IGZO (InGaZnO4) (P2/m), Sn on the In site, Ga and Zn ordered in rows, charge +1, on the In site with 6 O at 2.17 to 2.23 Å
functional: r²SCAN
remark: such values missed their lab check, which had only other elements
initial-state In 3d binding-energy shift from the perfect crystal (mean over 6 atoms 3.3 Å from the defect's centre): 0.43 eV
initial-state Zn 2p binding-energy shift from the perfect crystal (one atom 3.6 Å from the defect's centre): 0.31 eV

gaseous SnCl3I, name: trichloroiodotin
functional: ωB97X-D3(BJ)
Sn-Cl distance (center to ligand): 2.284 Å
Sn-I distance: 2.592 Å
Cl-Sn-Cl angle: 108 degrees
Cl-Sn-I angle: 111 degrees

an O vacancy near the interface of amorphous HfO2 on amorphous SiO2 (model 2), 1.2 Å into the amorphous SiO2 from interface 1, total charge 0, reaction: Si-Si + a free H atom → Si• + H-Si, or a bridge of H
functional: HSE06
remark: one path at one site in one model; not checked against measurements
forward barrier: 0.12 eV
reverse barrier: 0.67 eV
reaction energy (final less initial state): -0.55 eV

pristine Ru(0001), reaction Hacac → acac* + H* (by O-H scission; Hacac = acetylacetone (enol)), 1.01 nm² cell
functional: RPBE//r²SCAN+rVV10
remark: r2SCAN+rVV10 missed its lab check on barriers
activation barrier (from the adsorbed state): 0.67 eV
transition-state energy (relative to the separated reactants): 1.11 eV